{"formula": "interstitial H in amorphous In-Ga-Zn oxide (In:Ga:Zn = 2:2:1)", "case": "charge -1, as a hydroxyl whose O is bonded to In at 2.14 Å, In at 2.15 Å, with the next O 2.36 Å from H", "xc": "r2SCAN", "remark": "a learned potential made the glass; this method's wavenumbers just missed their lab check", "harmonic O–H stretch wavenumber [cm-1]": 3783, "O-H bond length [Å]": 0.963, "Bader atomic charge of H [e]": 0.56}
{"formula": "tetragonal Al3Zr intermetallic", "sg": "I4/mmm, tetragonal", "case": "H interstitial defect, tetragonal D0₂₃ phase, Pearson symbol tI16", "xc": "r2SCAN", "remark": "not checked against measurements", "defect formation energy relative to the lowest-energy H site at the Al-rich limit where a native defect becomes spontaneous [eV]": 0.10, "defect formation energy relative to the lowest-energy H site at the Zr-rich limit where a native defect becomes spontaneous [eV]": 0.00, "relative formation energy of H (most stable site = 0) at chemical potentials midway between the two limits [eV]": 0.00}